DFT results

Cu$_{2}$Lu in Imma, (001) single crystal, transport along [100], fully diffuse surface scattering (p = 0)
functional: r2SCAN + a Boltzmann size-effect model
remark: not checked against measurements; its bulk resistivity comes from a calculation that missed its lab check
ρ(295 K) of a square wire, w = h = 5 nm: 22.8 uOhm cm
ρ(295 K) of a square wire, w = h = 10 nm: 17.7 uOhm cm
ρ(295 K) of a square wire, w = h = 20 nm: 15.2 uOhm cm